According to DFT-PBEsol, BeCdSe2 (space group #26) (remark: without LO-TO splitting) has a highest optical phonon frequency at Γ of 519 1/cm.
At the DFT-PBEsol level, AuCdNi2 (space group #123) (+1% strain applied along the [100] axis) (remark: without LO-TO splitting) shows a highest optical phonon frequency at Γ of 229 1/cm.
According to DFT-r2SCAN, H6IrLiSr (space group #216) (remark: without LO-TO splitting) has a highest optical phonon frequency at Γ of 2079 1/cm.
At the DFT-PBEsol level, CuZr3N (space group Pmmm) (remark: without LO-TO splitting) shows a highest optical phonon frequency at Γ of 620 1/cm.
At the DFT-PBEsol level, GeSi2Ta2V (space group #65) (remark: without LO-TO splitting) shows a highest optical phonon frequency at Γ of 419 1/cm.
At the rev-vdW-DF2 level, BaCuGaPd (space group #160) (remark: without LO-TO splitting) shows a highest optical phonon frequency at Γ of 211 1/cm.
At the DFT-PBEsol level, GaPd7 (space group #225) (remark: without LO-TO splitting) shows a highest optical phonon frequency at Γ of 250 1/cm.
At the DFT-PBEsol level, CMo4N4Ta (space group #156) (remark: without LO-TO splitting) shows a highest optical phonon frequency at Γ of 675 1/cm.
According to PET-OMat-S+D3(BJ) (machine-learned potential), SSc2Se2 (space group #71) (remark: without LO-TO splitting) has a highest optical phonon frequency at Γ of 298 1/cm.
According to PET-OMAD-S (machine-learned potential), CS3Sc4 (space group #139) (remark: without LO-TO splitting) has a highest optical phonon frequency at Γ of 524 1/cm.
According to DFT-PBEsol, B2BaCdO6Sr (space group #8) (remark: without LO-TO splitting) has a highest optical phonon frequency at Γ of 1239 1/cm.
According to DFT-PBEsol, AgIn2Zr (space group #123) (remark: without LO-TO splitting) has a highest optical phonon frequency at Γ of 199 1/cm.